compound, space group, case, functional, remark, result
Ba4AuAg2, #12, "(110) face, d_slab = 13.8 Å", r2SCAN meta-GGA, -, work function 2.3 eV
HfTa4C5, #139, "(110) face, d_slab = 8.9 Å", DFT (PBEsol), -, calculated band gap 0.0 eV
InGa3Al4N6P2, #8, -, evGW@r2SCAN, -, calculated band gap 0.9 eV
double perovskite Sc2MnNiO6, -, "(010) face, d_slab = 8.0 Å", HISS, not the ground state, largest spin moment on one atom 2.782 μB
YRu2CP, Cmcm, -, DFT-LDA, doubtful: it includes the strain energy of another functional's geometry, energy of formation -0.7 eV/atom
TiMnPtAl, F-43m, "(110) surface, 8.5 Å film", r2SCAN meta-GGA, -, mean distance to the nearest neighbour 2.551 Å; distance between the film's outermost nuclei 7.178 Å; shortest distance between two atoms 2.513 Å
RhNi3, Pm-3m, "(111) surface, 8.2 Å film", HSEsol, "doubtful: the run may have ended in a false, metastable or unconverged electronic or spin state", net moment 1.0 μB/atom
Sc2AgAl2, #127, "Au_Ag defect, on 1 of 6 sublattice sites", MS0, doubtful: it includes the strain energy of another functional's geometry, substitution energy -1.2 eV
VPd6Cu5, #65, -, HSE06 hybrid DFT, -, calculated band gap 0.0 eV
Sn4Hg2Se2STe3, #6, -, PBE0-1/3, -, median energy of the optical transitions 3.665 eV
AgSi2Bi3, #9, -, PET-OMAD-S (machine-learned potential), -, energy of formation 0.4 eV/atom
Ti3Ga, #223, "neutral Ga_Ti defect, 32-atom supercell, Ga-rich conditions", r2SCAN+SOC, -, defect formation energy -0.5 eV
N2S3Cl2, P21, "sheet, 1 layer", rVV10, doubtful, ionization energy 6.2 eV
Fe7InN2, #225, "Ga_In defect, on 1 of 4 sublattice sites", PET-OMat-S (machine-learned potential), -, substitution energy -0.8 eV
VNi3Se4, #215, "Cr_Ni defect, on 1 of 12 sublattice sites", r2SCAN meta-GGA, doubtful: it includes the strain energy of another functional's geometry, substitution energy 0.1 eV
Hf3Pd4Ge2Si2, C2/m, "Ta substituting for Hf (13-fold site), 1 in 9", r2SCAN+SOC, doubtful: it includes the strain energy of another functional's geometry, substitution energy 1.7 eV